Computed values

B3LYP-D4/C-PCM with 12 explicit outer waters run on monocation [Cu(C10H8N2)(H2O)2]⁺ in water solution, tetrahedral, singlet, ligand bound by 2 ring N; ligand, in any protonation state: 2,2′-bipyridine finished: mean bond length from Cu to the ligand's ring N = 2.077 Å, mean bond length from Cu to water = 2.132 Å, number of hydrogen bonds donated to the outer waters = 3, number of hydrogen bonds accepted from the outer waters = 2